First-principles data

Calculations on a (001)-oriented Sr3MgRh3 surface (space group #63) (terminated by half a plane of SrRh, with Sr beneath) with DFT-r2SCAN yield an isotropic part of the surface stress tensor (positive for tension) of -0.4 N/m.

With DFT-r2SCAN, we obtain for the (001) surface of Sr3Ga3Al (space group C2/m) (ending in SrGa over SrGa, SrGa and Sr) a vacuum work function of 2.83 eV.

Calculations on the (010) surface of BaFeN2 (space group Cmce) (ending in Fe over 2 N, from the bulk band edges) with DFT-r2SCAN yield an ionization potential (IP) of 4.06 eV.

With RPA+ on HSE06's orbitals, we obtain for migration of the C(O)–V(O) pair in Al2O3 (corundum, 2- charge state) (remark: At the highest saddle the closed shell isn't the lowest electronic state; this method missed its lab check) a migration barrier in all three dimensions of 5.12 eV.

With r²SCAN with HSE06 band edges, we obtain for V(Tl) in TlAlGeS3 (space group #11) an acceptor ionization energy (0/−1) of 0.01 eV and a (0/−1) defect level below the bottom of the conduction band of 1.10 eV.

With DFT-r2SCAN, we obtain for a (001)-oriented LaPtAl surface (space group #62) (La-terminated, with Pt beneath) an isotropic part of the surface stress tensor (positive for tension) of 3.3 N/m.

Calculations on N(F) in L-Mg2NF with r²SCAN with HSE06 band edges yield an unpaired-spin count for q = +1 of 3, an unpaired-spin count for q = 0 of 2, an unpaired-spin count for q = -1 of 1 and an unpaired-spin count for q = -2 of 0.00.

With DFT-r2SCAN, we obtain for Hf as a dilute alloying solute in D019 Mn3Ga (space group #194) (remark: it replaces Mn) a ΔH_soln (at solute saturation) of 0.78 eV, a volume difference relative to the pure host of 8.4 Å³ per solute atom and a μ_solute of -0.6 Bohr magnetons.